When substitutional I on the S site (I_S) (site 6 of 8) in ZnS [P3m1] (substituted fraction x = 1/24) is calculated with PBEsol+D3(BJ) (remark: doubtful: it includes the strain energy of another functional's geometry), the substitution energy E_sub is 2.7 eV.

When substitutional Pb on the Sb site (Pb_Sb) in Sr₂PtNSb [P4/mmm] (substituted fraction x = 1/6) is calculated with r²SCAN+SOC, the substitution energy E_sub is 0.9 eV.

When neutral Ni on the Mo site (Ni_Mo) (next to 6 Mo, 4 Ni and 2 W) in W₃Mo₃Ni₂ [P4mm] (32-atom simulation cell, with respect to the elemental phases) is calculated with MACE-MPA-0 (machine-learned potential), the defect formation enthalpy ΔHf is -0.2 eV.

When a neutral S vacancy defect (Va_S) (site 8 of 8) in VMo₂NbS₈ [Cm] (24-atom supercell) is calculated with TASK, the DOS near EF (about ±0.4 eV) is 0.364 states/eV per atom.

We ran MACE-MPA-0 (machine-learned potential) on SrMgZnSb2O8 [P3] (remark: doubtful: the cell and its end members may not have kept one structure) and found that its enthalpy of mixing ΔH_mix from the P3̄ end members SrMg₂Sb₂O₈ and SrZn₂Sb₂O₈ is 0.434 meV per atom.

When substitutional Li on the Pt site (Li_Pt) in Pt₂Al₃ [P3̄m1] (substituted fraction x = 1/12) is calculated with r²SCAN, the DOS near EF (about ±0.4 eV) is 0.190 states/eV per atom.

We ran r²SCAN+D3(BJ)-ATM on substitutional In on the Ti site (In_Ti) in CaTiGeO₅ [C2/c] (substituted fraction x = 1/4) and found that its cell spin magnetic moment is 1 μB and its maximum atom-resolved spin moment is 0.283 μB.

We ran HSE06 on a neutral C interstitial in NiHfP2 [P4/nmm] (32-atom cell, from the pure elements) (remark: doubtful: it includes the strain energy of another functional's geometry) and found that its defect formation enthalpy ΔHf is 3.6 eV.